Simulation summary

- orthorhombic La₂AgAu [Pmn2₁]: DFT (r2SCAN) plasma energy ħω_p 2.42 eV, root-mean-square Fermi velocity 3.29 ×10⁵ m/s, product of resistivity and mean free path 30.7 ×10⁻¹⁶ Ω m², minimum plasma frequency 2.23 eV, largest principal plasma frequency 2.57 eV, electrical resistivity times electron mean free path (ρ·λ) for transport along the best axis 28.1 ×10⁻¹⁶ Ω m²
- orthorhombic nickel orthovanadate (Ni₃V₂O₈) [Cmce]: r²SCAN+U shifted to the HSE06 gap refractive index along the a axis at 589 nm 2.33, refractive index at 589 nm for light polarized along b 2.30, n (E ∥ c, λ = 589 nm) 2.32
- TiTaGeC [P-6m2]: DFT (r2SCAN) interband ε2 at 3 eV 15, interband ε2 at 5 eV 12
- tetragonal Ti₅In₄Al [P4/mmm]: DFT (r2SCAN) electronic density of states at the Fermi level N(EF) 0.59 per eV per atom
- tetragonal LaPdAlGe₂ [I4̄m2]: DFT (r2SCAN) number of 5d electrons per lanthanum atom in filled states 2.2, mean energy of the filled lanthanum 5d states measured from the Fermi level -2.89 eV, number of 4f electrons per lanthanum atom in filled states 0.2, mean energy of the filled lanthanum 4f states measured from the Fermi level -2.02 eV, number of 4d electrons per palladium atom in filled states 9.3, mean energy of the filled palladium 4d states measured from the Fermi level -3.83 eV
- orthorhombic Sr₃Mg₄Pt₄ [Immm]: DFT (r2SCAN) plasma energy ħω_p 3.57 eV, root-mean-square Fermi velocity 5.67 ×10⁵ m/s, product of resistivity and mean free path 23.4 ×10⁻¹⁶ Ω m², minimum plasma frequency 2.62 eV, largest principal plasma frequency 4.42 eV, electrical resistivity times electron mean free path (ρ·λ) for transport along the best axis 15.6 ×10⁻¹⁶ Ω m²
- VCo2Rh [P4/mmm]: DFT (r2SCAN) d ln M/d ln V 1.76, bulk modulus (K) 205 GPa
- orthorhombic CuCoIrS₄ [Imma]: DFT (r2SCAN) interband ε2 at 0.5 eV 29, interband ε2 at 0.75 eV 13, interband ε2 at 1 eV 5.9, interband ε2 at 1.25 eV 7.8, interband ε2 at 1.5 eV 9.0, interband ε2 at 2 eV 11